Simulation summary

[optB88-vdW] ScGaAlN3 [Imm2], (010) surface, 8.8 Å film: E_vac − E_CBM = 2.72 eV
[PBE] Ga3AlP3As [Cm, monoclinic], (010) surface, 3.9 Å film: E_vac − E_CBM = 3.70 eV
[PBEsol] ZnO (zinc oxide) [P42/mnm, tetragonal], (100) surface, 8.3 Å film: E_vac − E_CBM = 4.57 eV [expt.: ZnO (P63mc): electron affinity 4.17 eV]
[r2SCAN+rVV10] MgZn4S5 [I-4, tetragonal], (100) surface, 4.3 Å film: E_vac − E_CBM = 4.11 eV
[HSE06@PBE] wurtzite aluminum phosphide, (10-10) surface, 10.0 Å film: E_vac − E_CBM = 3.60 eV
[vdW-DF-cx] Ga3SeS2 [C2/m], sheet, 1 layer: E_vac − E_CBM = 3.66 eV
[r²SCAN] alpha-sodium aluminate [R-3m, rhombohedral], (11-20) surface, 4.3 Å film: E_vac − E_CBM = 1.96 eV
[PBE+D3(BJ)] BiSb3Te6 [Pm, monoclinic], atomically thin sheet, 1 layer: E_vac − E_CBM = 4.22 eV